First-principles data

Q: What does DFT (r2SCAN) give for the fcc Rh(111) / 7.1 O atoms per nm² / fcc Rh(111) junction (listed from the bottom up, close-packed rows parallel, the two leads aligned) (remark: an idealized interface; a lower structure may exist)?
A: The Bader charge transfer per unit area, O (positive when the O donates electrons) is -5.6 e/nm².

Q: What does DD-PBE0 on HSE06 geometries give for a pair made of a gallium-site vacancy and a hydrogen interstitial defect in beta-Ga2O3 (charge -1, spin 1/2, on the Ga site with 4 O at a mean 1.84 Å, about Cs symmetry, nucleus: O with 2 Ga at 1.98 Å, with the most spin)?
A: The isotropic part of the ¹⁷O hyperfine tensor is -48.5 MHz, the axial component of the ¹⁷O hyperfine tensor, (A∥ − A_iso)/2 is -136 MHz, the nuclear quadrupole coupling constant of ¹⁷O is -14.8 MHz and the N↑ − N↓ in the atom's Voronoi cell is 0.936 electrons.

Q: What does transition-state theory on r2SCAN+rVV10 give for the reaction BuPO3H2* → BuPO3H2 at a full inhibitor layer of butylphosphonic acid (bound by BuPO3H2 + OH* → PC4H10O3* + H2O; 3.4 per nm²) on amorphous TiO2 with 4.1×10¹⁴ OH/cm² (cell footprint 1.46 nm²) (remark: this method missed its lab check on layers' densities and losses; from a constrained structure, not a true saddle; one patch of a glass that a learned potential made; the loss may only thin the layer; with estimated vibrations)?
A: The log₁₀ of the net reaction rate per surface site (s⁻¹) at 150 °C, side reactions ignored is -11.5, the log₁₀ of the net reaction rate per surface site (s⁻¹) at 250 °C, side reactions ignored is -5.2, the log₁₀ of the net reaction rate per surface site (s⁻¹) at 350 °C, side reactions ignored is -1.0 and the log₁₀ of the net reaction rate per surface site (s⁻¹) at 450 °C, side reactions ignored is 2.0.

Task: estimate the DFT (r2SCAN) result for an In atom (bonded to 6 O; 3.48 Å from the defect) at an O vacancy holding two H (charge 0; as two H on metals; the missing O was bonded to 1 In and 2 Zn; nearest metals Zn at 2.2 Å, In at 2.2 Å, Zn at 2.4 Å, In at 2.9 Å and Zn at 3.2 Å) in amorphous indium gallium zinc oxide with an atomic ratio of In:Ga:Zn = 2:1:3 (remark: such values missed their lab check, which had only other elements; a learned potential made the glass).
Answer: indium-115 quadrupolar coupling C_Q -87 MHz and electric field gradient asymmetry parameter 0.27

Task: estimate the HSE06-D3(BJ)//r2SCAN+rVV10 result for the etch step (*Ge)2(*GeH)SiH + F2(g) → (*Ge)2SiHF + *GeHF (F2 breaking the Si-Ge dimer bond; Ge in place of three of the site's Si neighbours) on (2×1) Si(100) with H on every dimer atom, one each (simulation cell with a 1.18 nm² cross-section parallel to the surface) (remark: not checked against measurements).
Answer: reaction energy from the separated reactants to the product -6.88 eV and reaction energy from the separated reactants to the product, at the best site found -7.01 eV

Q: What does optB88-vdW//rev-vdW-DF2 give for *CH3NH2 → *CH2NH2 + *H over Ir(111) (remark: not checked against measurements)?
A: The reaction energy relative to isolated adsorbed species, without coadsorbate interactions is -0.10 eV.

Q: What does ωB97M-V//ωB97X-D3(BJ) give for gaseous SiH3(dmae) (name: (2-dimethylaminoethoxy)silane)?
A: The cation relaxation energy (E_rearranged − E_neutral geometry) is -1.25 eV.

Task: estimate the harmonic transition-state theory on r2SCAN+rVV10//rev-vdW-DF2 result for CoH(PF3)2* dissociation to Co(PF3)2* + H* on the CoSi(100) surface exposing both Co and Si (remark: the same calculation in rev-vdW-DF2 missed its lab check on barriers; the slab's lower magnetic state isn't used).
Answer: decadic logarithm of the forward rate coefficient in s⁻¹ at 200 °C 8.4, decadic logarithm of the forward rate coefficient in s⁻¹ at 300 °C 9.3 and decadic logarithm of the forward rate coefficient in s⁻¹ at 400 °C 10.0

Task: estimate the a collision-limit estimate on ωB97M-V//PBE0-D3(BJ) result for the gas-phase reaction WF5(OEt) → WF5 + OEt (remark: not checked against measurements; unsure, as CCSD(T) disagrees).
Answer: log10(k∞,max/s⁻¹) at 200 °C -19.6, log10(k∞,max/s⁻¹) at 300 °C -12.6 and log10(k∞,max/s⁻¹) at 400 °C -7.7

Task: estimate the DFT (r2SCAN) result for the jump of one host Ti atom into a neighboring Ti vacancy in Ti5Si3 [P63/mcm] (2.56 Å jump with fractional vector 0, 0, 0.5, from the 4d Ti site to an equivalent one) (remark: not checked against measurements; not relaxed in its magnetic state).
Answer: migration barrier 1.70 eV

Task: estimate the r2SCAN+rVV10 result for the etch step (*O)2SiF2 + MeOH(g) → (*O)SiF2(OCH3) + *OH (MeOH breaking the Si-O back bond) on α-quartz SiO2(0001) slab at a geminal hydroxyl coverage of 9.7 OH/nm² (computational cell spanning 1.44 nm² in the surface plane).
Answer: ZPE correction to the activation energy from the adsorbed state -0.10 eV, ZPE correction to the transition-state energy relative to the separated reactants -0.04 eV, ΔE_ZPE of adsorption into the pre-reaction state 0.06 eV and ΔE_ZPE for forming the product from the separated reactants 0.05 eV

Task: estimate the rev-vdW-DF2 result for Cl atom transfer from adsorbed AlH3Cl to the Al-terminated Al3Ta(110) surface, leaving AlH3* (remark: this method puts whole depositions too far uphill).
Answer: reaction energy relative to isolated adsorbed species, without coadsorbate interactions -0.04 eV

Q: What does DFT (r2SCAN) give for a silicon vacancy close to the Si(001)/HfO2 interface (0.3 Å into the Si from interface 1, the upper (001) face of Si against HfO2, at a site bonded to 2 O + 2 Si) (remark: one site in one model; a metastable level in HSE06; includes a wider rearrangement of the stack; not converged with the cell's size; the same calculation in HSE06 missed its lab check)?
A: The Et − Ev (-1/-2), Si is 0.59 eV.

Q: What does ωB97M-V without VV10//ωB97X-D3(BJ) give for gaseous Rh(O2CH)2 (name: bis(formato)rhodium) (remark: not checked against measurements)?
A: The static electronic polarizability (αxx + αyy + αzz)/3 is 9.62 Å³.

Task: estimate the ωB97M-V/SMD//B3LYP-D4 result for the aqueous Si(NH2)3-N(CH3)2 + HF reaction (Si–N cleavage, SiCN cluster model) (3 additional explicit H₂O, etchant at 1 mol L⁻¹, associative reaction path) (remark: this method missed its lab check; ωB97M-V's Si-N barriers are far below those from measured etch rates).
Answer: gas-phase electronic contribution to the activation free energy at 25 °C 16.7 kJ mol⁻¹, ΔΔG‡_solv (continuum model, 25 °C) -1.5 kJ mol⁻¹, zero-point energy contribution to the Gibbs free energy of activation at 25 °C 4.2 kJ mol⁻¹, ΔH_therm contribution to ΔG‡(25 °C) -3.3 kJ mol⁻¹ and entropy term (-TΔS) of the free energy barrier at 25 °C 7.3 kJ mol⁻¹

Task: estimate the RPBE ΔSCF on r2SCAN+rVV10 geometries result for a Cl atom (in Al2Cl5; bonded to Al, and to Cu of the surface; one of 2 alike) of reacted Al2Cl6 (split into Al2Cl5 (on Cu) and Cl (on Cu)) on adsorbate-free Cu (111) facet (areal coverage of 1.14 per square nanometer) (remark: its lab check passed, but had no case like this; other products may be lower).
Answer: Cl 2p3/2 binding energy (referenced to the Fermi level, calibrated to one measured line) 198.54 eV